Calculated properties

* TiMoN₂ (space group P-6m2, No. 187): r²SCAN+rVV10 average DOS within approximately ±0.4 eV of the Fermi level 0.297 states/eV per atom
* zeta-Fe2N-type W₂C, neutral interstitial carbon, 24-atom simulation cell: LDA average DOS within approximately ±0.4 eV of the Fermi level 0.489 states/eV per atom
* ordered Sn₀.₅Ge₀.₅ (space group Fmmm, No. 69), germanium-site zinc, doped with 4.17% zinc and biaxially strained by +3% in the (001) plane: r²SCAN average DOS within approximately ±0.4 eV of the Fermi level 0.450 states/eV per atom
* YCoGa₅ (space group P4/mmm, No. 123), neutral interstitial cobalt, 28-atom simulation cell: PBEsol average DOS within approximately ±0.4 eV of the Fermi level 0.407 states/eV per atom, degree of spin polarisation around EF -3.21 %
* Re₃MoO₁₂ (space group P4/mmm, No. 123), neutral vacant oxygen site (site 4 of 4), 32-atom simulation cell: AM05 average DOS within approximately ±0.4 eV of the Fermi level 0.257 states/eV per atom
* L10 PdPt: LDA (VWN) (remark: doubtful) average DOS within approximately ±0.4 eV of the Fermi level 1.587 states/eV per atom
* MgSnCdZnO₄ (space group Pmmm, No. 47): PBEsol average DOS within approximately ±0.4 eV of the Fermi level 0.122 states/eV per atom, VRH shear modulus G 52.51 GPa, Young's modulus (Voigt–Reuss–Hill average) 140.1 GPa, max. Γ phonon freq. (computed cell) 397.7 cm⁻¹
* ZrPt3Si4 (space group Pm), neutral Pt vacancy (site 1 of 3), 32-atom cell: optB86b-vdW average DOS within approximately ±0.4 eV of the Fermi level 0.389 states/eV per atom
* Sr₂PtAgAs₂ (space group P-6m2, No. 187), neutral platinum-on-silver antisite, 24-atom simulation cell: PBE (remark: doubtful: the average over energy may be far from the value at the Fermi level itself, and can even change the other way) average DOS within approximately ±0.4 eV of the Fermi level 0.386 states/eV per atom
* NbAl₁₂ (space group Im-3, No. 204): PBE average DOS within approximately ±0.4 eV of the Fermi level 0.462 states/eV per atom
* WVO₄ (space group P-6m2, No. 187), oxygen-site fluorine (next to 3 V), 1/16 substitution: LDA average DOS within approximately ±0.4 eV of the Fermi level 0.286 states/eV per atom, degree of spin polarisation around EF -7.71 %, net spin magnetisation per cell 0.460 Bohr magnetons, largest local spin magnetic moment μ_spin 0.103 Bohr magnetons
* Zr2AlN (space group P63/mmc), Sn substituting for Al, 1 in 8: PBE average DOS within approximately ±0.4 eV of the Fermi level 0.377 states/eV per atom
* In₅NAs₄ (space group Cm, No. 8), neutral vacant arsenic site (site 3 of 4), 30-atom simulation cell: LDA average DOS within approximately ±0.4 eV of the Fermi level 0.153 states/eV per atom
* WAsBr (space group Pm, No. 6): r²SCAN average DOS within approximately ±0.4 eV of the Fermi level 0.392 states/eV per atom
* Pt₃In₇ (space group Im-3m, No. 229): MS2 average DOS within approximately ±0.4 eV of the Fermi level 0.261 states/eV per atom
* HfNbC₂ (space group Pmmm, No. 47), hafnium-site zirconium, +0.8% (100) biaxial strain ({110} of the parent cubic lattice), 1 out of 8 replaced: LDA average DOS within approximately ±0.4 eV of the Fermi level 0.291 states/eV per atom
* L10 MnGa (space group P4/mmm), under +1.5% of biaxial strain in the (001) plane: PBE average DOS within approximately ±0.4 eV of the Fermi level 0.519 states/eV per atom, degree of spin polarisation around EF -33.97 %, largest local spin magnetic moment μ_spin 2.460 Bohr magnetons
* Co₅Pd (space group Cm, No. 8), neutral vacant cobalt site (site 4 of 5), 36-atom simulation cell: WC average DOS within approximately ±0.4 eV of the Fermi level 0.972 states/eV per atom, degree of spin polarisation around EF -65.39 %, net spin magnetisation per cell 51.38 Bohr magnetons, largest local spin magnetic moment μ_spin 1.771 Bohr magnetons
* Ni₂CuSn (space group Amm2, No. 38), tin-site gallium (site 1 of 2), 1/8 substitution: LDA average DOS within approximately ±0.4 eV of the Fermi level 0.613 states/eV per atom
* GaAl7 (space group Cmmm): PBEsol average DOS within approximately ±0.4 eV of the Fermi level 0.389 states/eV per atom
* MoN (space group P63/mmc), neutral Mo vacancy (site 1 of 2), under -0.8% of biaxial strain in the (0001) plane, 32-atom cell: LDA average DOS within approximately ±0.4 eV of the Fermi level 0.372 states/eV per atom
* Ti₂CN (space group R-3m, No. 166): PBEsol average DOS within approximately ±0.4 eV of the Fermi level 0.307 states/eV per atom
* ordered PtS₀.₄Se₁.₆ (space group P1, No. 1), platinum-site chromium (site 1 of 5), 1/10 substitution: rVV10 average DOS within approximately ±0.4 eV of the Fermi level 0.225 states/eV per atom, degree of spin polarisation around EF 9.01 %, net spin magnetisation per cell 2.815 Bohr magnetons, largest local spin magnetic moment μ_spin 2.563 Bohr magnetons
* GaBNSb (space group P3m1, No. 156), neutral gallium-on-antimony antisite, 36-atom simulation cell: PBEsol average DOS within approximately ±0.4 eV of the Fermi level 0.126 states/eV per atom
* Sr₂TiNbO₆ (space group I4/m, No. 87): PBE average DOS within approximately ±0.4 eV of the Fermi level 0.222 states/eV per atom
* cubic LuH₂, neutral vacant lutetium site, 24-atom simulation cell: r²SCAN+D3(BJ) average DOS within approximately ±0.4 eV of the Fermi level 0.173 states/eV per atom
* Sn₂S₂TeSe (space group P3m1, No. 156), neutral tin-on-tellurium antisite (site 2 of 2), 36-atom simulation cell: PBE+D3(BJ) average DOS within approximately ±0.4 eV of the Fermi level 0.291 states/eV per atom
* Ti₃MoAl₈ (space group Imm2, No. 44), aluminum-site gallium (site 5 of 8), doped with 12.5% gallium: LDA average DOS within approximately ±0.4 eV of the Fermi level 0.549 states/eV per atom
* Si3C (space group P3m1), neutral Si vacancy (site 1 of 9), 36-atom cell: r²SCAN+rVV10 average DOS within approximately ±0.4 eV of the Fermi level 0.142 states/eV per atom
* ScTaC₂ (space group P6₃/mmc, No. 194): PBEsol average DOS within approximately ±0.4 eV of the Fermi level 0.198 states/eV per atom
* SrHfSb₂ (space group R-3m, No. 166), neutral vacant hafnium site, 28-atom simulation cell: r²SCAN+rVV10 average DOS within approximately ±0.4 eV of the Fermi level 0.384 states/eV per atom
* RhPt (space group R-3m, No. 166), neutral vacant rhodium site, 32-atom simulation cell: PBEsol average DOS within approximately ±0.4 eV of the Fermi level 1.545 states/eV per atom